Simulation summary

Formula; Space group; Theory; Result
Na3Sc2PuTe6; C2/m; r²SCAN+rVV10; "electric field gradient Vzz at Sc -0.23 ×10²¹ V/m²; Sc-site field-gradient asymmetry parameter 0.45; absolute value of the nuclear quadrupole coupling constant of scandium 1.25 MHz; frequency of the uppermost Sc NQR line 0.262 MHz"
VTiNaF6; C2/c; r²SCAN+U; "electric field gradient Vzz at Na -0.23 ×10²¹ V/m²; Na-site field-gradient asymmetry parameter 0.43; absolute value of the nuclear quadrupole coupling constant of sodium 0.591 MHz; frequency of the uppermost Na NQR line 0.304 MHz; electric field gradient Vzz at Ti 7.94 ×10²¹ V/m²; Ti-site field-gradient asymmetry parameter 0.08"